Computed values

DFT-r2SCAN predicts that YCa2C6 (Immm, No. 71) has a calculated band gap of 0.00 eV.
Boltzmann equation in PET-MAD, on a structure that the potential relaxed and DFT didn't gives AgCuLi4Sb2 (P-4m2, No. 115) (temperature: 300) a share of the lattice thermal conductivity that is tunnelling between modes at 300 K by the Boltzmann equation in a learned potential of 9.92 %, a share of the heat-carrying phonons' scattering that is by four-phonon collisions at 300 K by the Boltzmann equation in a learned potential of 14.7 %, a free path beyond which half of the heat is carried at 300 K by the Boltzmann equation in a learned potential of 13.2 nm, a lattice thermal conductivity along a at 300 K by the Boltzmann equation in a learned potential of 2.04 W/(m K), a lattice thermal conductivity along b at 300 K by the Boltzmann equation in a learned potential of 2.04 W/(m K) and a lattice thermal conductivity along c at 300 K by the Boltzmann equation in a learned potential of 2.24 W/(m K).
r2SCAN+U predicts that Cu2BaK4O4 (P41212, No. 92) (non-spin-polarized) has a volume of 21.4 Å³/atom.
DFT-r2SCAN gives the SnLa2O5 (110) surface (Pnma, No. 62) a surface energy of 0.90 J/m2.
DFT-PBEsol gives the VTiO4 (100) surface (Cmmm, No. 65) a surface energy of 0.41 J/m2.
DFT-r2SCAN gives WTe9O30 (R-3, No. 148) a bulk modulus of 107 GPa.
r2SCAN, quasi-harmonic to first order gives Al8Si15As9 (P-4m2, No. 115) a mean linear thermal expansion at 300 K by r2SCAN of 3.5 10⁻⁶/K, a mean linear thermal expansion from 300 to 1000 K by r2SCAN of 4.5 10⁻⁶/K, a mean Grüneisen parameter at 300 K by r2SCAN of 0.54 and a thermal pressure coefficient at 300 K by r2SCAN of 0.87 MPa/K.
DFT-r2SCAN gives Hf3Se (Cmcm, No. 63) a shear modulus of 51 GPa and a Young's modulus of 134 GPa.
r2SCAN+rVV10 gives Pd2CuRb2S4 (Fmmm, No. 69) a density of 4.44 g/cm³, an energy above competing phases of 34 meV/atom and a cohesive energy of 3.78 eV/atom.
DFT-r2SCAN predicts that Sr2C12HF (P3m1, No. 156) has a density of 3.09 g/cm³, an energy above competing phases of 17 meV/atom, a cohesive energy of 6.62 eV/atom and a states at Fermi level of 0.15 per eV per atom.
DFT-r2SCAN predicts that Fe8K5S10 (I4/m, No. 87) (remark: the magnetic order is undecided) has a largest atomic moment of 3.18 μB, a magnetisation of 0.02 T and a lead of parallel spins over the best other order of -148 meV per magnetic atom.
r2SCAN+rVV10 gives the Sc2AsTe (10-11) surface (P63/mmc, No. 194) a surface energy of 1.15 J/m2.